DFT results

| Formula | Symmetry | System | Functional | Density of states within about 0.4 eV of the Fermi level [states/eV per atom] |
|---|---|---|---|---|
| AuAl | P21/m | (010) surface, 8.7 Å film | DFT (PBE) | 0.332 |